Computed values

* monoclinic HfO₂, C at an interstitial site, μ_tot(q = +1) = 1 μB, μ_tot(q = 0) = 0 μB: DD-r²SCAN (remark: such values missed their lab check) free-to-bound emission linewidth at 0 K (electron capture in charge state +1) 0.60 eV
* wurtzite GaN (space group P6₃mc, no. 186), substitutional Si impurity at the N site, μ_tot(q = +1) = 2 μB, μ_tot(q = 0) = 1 μB: hybrid DFT (HSE06) (remark: one charge is never the lowest (negative U); the same atoms are lower as another defect; such values missed their lab check) free-to-bound emission linewidth at 0 K (electron capture in charge state +1) 0.39 eV, free-to-bound emission linewidth at 0 K (hole capture in charge state 0) 0.37 eV